Pb2HgF6 in Immm
functional: PET-MAD-S 1.6 (machine-learned potential)
shear modulus (Hill average): 20.59 GPa
Young's modulus (Hill average): 56.92 GPa
Poisson's ratio (Hill average): 0.382
longitudinal speed of sound in a polycrystal: 3.607 km/s
transverse speed of sound in a polycrystal: 1.575 km/s
elastic Debye temperature: 209.2 K

TaWMo2 in Imm2
functional: EAM (force field)
shear modulus (Hill average): 113.3 GPa
Young's modulus (Hill average): 296.2 GPa
Poisson's ratio (Hill average): 0.307
longitudinal speed of sound in a polycrystal: 5.349 km/s
transverse speed of sound in a polycrystal: 2.824 km/s
elastic Debye temperature: 371.0 K